ordered Mg₀.₅Cd₀.₅Sb [P2₁/c, #14], temperature: 600, bands: hse06, carriers: electrons, doping: 19; phonons at Γ and the response to a field (r2SCAN+rVV10); static permittivity, as AMSET was given it 22.4; polar phonon's effective energy 15 meV
tetragonal TlInTe2 [I4/mcm], temperature: 600, bands: hse06, carriers: electrons, doping: 19; phonons at Γ and the response to a field (r2SCAN+rVV10); static permittivity, as AMSET was given it 30.1; polar phonon's effective energy 9 meV